formula  symmetry  theory  lattice constant a [Å]  lattice constant c [Å]  density [g/cm³]  mean distance to the nearest neighbour [Å]
Ti<sub>2</sub>FeIrCo<sub>2</sub>Al<sub>2</sub>  P-4m2  PBEsol  4.122  5.877  8.575  2.509